| Crystal | Symmetry | Functional | ΔH<sub>f</sub> [eV per atom] |
|---|---|---|---|
| K2AcBiTe4 | P2/m | DFT-r2SCAN | -1.24 |